First-principles data

Calculations on AuGaS2 [I-42m] with r2SCAN yield a mean clamped-ion dielectric constant of 6.100, a zero-frequency electronic refractive index (directional average) of 2.470 and a Δn (n$_{e}$ − n$_{o}$) of -0.094.
With SCAN, we obtain for BiPbK$_{2}$Sb [Ima2, orthorhombic] (remark: doubtful: it includes the strain energy of another functional's geometry) an E$_{f}$ of -0.3 eV per atom.